| Compound | Symmetry | Theory | Remark | Formation energy [eV per atom] |
|---|---|---|---|---|
| tetragonal Cd2Hg2MgSe5 | #119 | MACE-MPA-0 (machine-learned potential) | - | -0.6 |
| tetragonal Co2NbRu | #123 | PBEsol | - | -0.2 |
| orthorhombic InPdSn | #46 | r2SCAN | - | -0.4 |
| rhombohedral BrHSnTe | #160 | r2SCAN+D3(BJ) | - | 0.0 |
| monoclinic MoTaW2 | #12 | HSE06 | - | -0.1 |
| Ti5Cu | Cmmm | PBEsol | - | 0.0 |
| TaHfMo4 | P-3m1 | PBEsol | - | -0.1 |
| tetragonal AgCsO2Rb4Te | #123 | r2SCAN | - | -1.1 |
| tetragonal BInSb2 | #115 | HSE06 | - | 0.3 |
| tetragonal BaIrRhSi2 | #119 | HSE06 | doubtful: it includes the strain energy of another functional's geometry | -1.0 |
| TiRuAl | P-62m | HSE06 | - | -0.7 |
| monoclinic BiGaO3 | #8 | PBEsol | - | -1.6 |